Calculations on ScAlN2 (P3m1) (at 5 GPa) with r2SCAN (remark: doubtful) yield a hole effective mass (harmonic mean over directions) of 5.794 m_e.
With LDA, we obtain for Al₁₂P₆BiSb₄As (Cm) a hole effective mass (harmonic mean over directions) of 0.217 m_e.
Calculations on TaO₂H (P4/mmm) (fixed TaO₂F cell) with PBEsol (remark: doubtful) yield a hole effective mass (harmonic mean over directions) of 1.725 m_e.
With PBE, we obtain for ordered Mg₀.₂₅Hg₀.₅Zn₀.₂₅Se (C2) a hole effective mass (harmonic mean over directions) of 0.121 m_e.